When InAlSe3 in R32 is calculated with PET-OMAD-S (machine-learned potential), the volume is 22.8 Å³ per atom.